DFT results

| crystal | symmetry | case | method | remark | result |
|---|---|---|---|---|---|
| Sc₄IrZnGa₂ | #166 | (101̄1) facet, terminated by half a plane of Zn over Sc | r2SCAN meta-GGA | - | work function 3.61 eV |
| Zn0.125Mg0.875GeP2 | I-42d | random alloy | r2SCAN meta-GGA | - | volume 21.8 Å³ per atom |
| monoclinic hafnium oxide | #14 | magnesium substitutional on hafnium adjacent to a nitrogen substitutional on oxygen | HSE06 hybrid DFT | Mg_Hf–N_O(+3) has rearranged away from the named sites | transition level above valence band (+3/+2) 1.14 eV; transition level below conduction band (+3/+2) 4.55 eV |
| NaAlGe | #129 | (100) facet, terminated by NaAlGe over NaAlGe | r2SCAN meta-GGA | - | tensile surface stress averaged over directions 0.3 N/m |
| BaSr₂O₃ | #71 | (001) facet, terminated by half a plane of BaO over Sr, from the bulk band edges | HSE06 hybrid DFT | - | electron affinity -0.04 eV |
| cubic indium oxide | - | gallium substitutional on indium adjacent to a zinc substitutional on indium | PBE0 | - | transition level above valence band (0/-1) 1.39 eV |
| Ag(AsF6)2 | P-1 | (100) surface, ending in F over 2 F | r2SCAN+rVV10 | - | tensile surface stress averaged over directions 0.2 N/m |
| MnPd4 | I4/m | (110) surface, ending in Pd over Mn and, on the other side, ending in Pd over Pd, Pd and Mn | r2SCAN meta-GGA | - | mean surface energy 1.83 J/m²; mean tensile surface stress averaged over directions 1.7 N/m |
| Ruddlesden-Popper Ba₂ZrO₄ | - | barium on the zirconium site | HSE06 hybrid DFT | - | transition level above valence band (0/-2) 1.73 eV; transition level below conduction band (0/-2) 2.88 eV |
| CsMgH3 | R-3m | Cu on Mg's site, site 6c at 0 0 0.38, in equilibrium with the phases into which the crystal would decompose | r2SCAN with HSE06 band edges | further charges may be stable | formation energy with Fermi level at valence band top (charge +3) -1.10 eV; formation energy with Fermi level at valence band top (charge +2) -0.46 eV; formation energy with Fermi level at valence band top (charge +1) 0.24 eV; formation energy with Fermi level at valence band top (charge 0) 2.57 eV; formation energy with Fermi level at valence band top (charge -1) 4.91 eV; formation energy with Fermi level at valence band top (charge -2) 9.57 eV |
| ortho-II YBCO6.5 | - | - | r2SCAN meta-GGA | - | net magnetic moment 0.00 μB per atom |
| bixbyite scandium oxide | - | oxygen diffusion via vacancies, charge state +2 | HSE06 hybrid DFT | not checked against measurements | migration barrier (one hop, over the second shortest distance, 2.74 Å) 1.16 eV |